Calculated properties

We ran HSE06 hybrid DFT on an Y substitutional on Hf next to a F substitutional on O (Y_Hf–F_O) in o-HfO2 (Pca21) (charge +1, spin 1/2, on the O site with 3 Hf at a mean 2.10 Å, about C1 symmetry, nucleus: Hf with 7 O at 2.04 to 2.22 Å, 2.17 Å from the atom with the most spin) (remark: the electron may be partly the host's own; the isotropic part lacks core polarization) and found that its ¹⁷⁷Hf Fermi contact hyperfine interaction is -20.3 MHz and its ¹⁷⁷Hf anisotropic hyperfine parameter b (A∥ = a + 2b) is 0.71 MHz.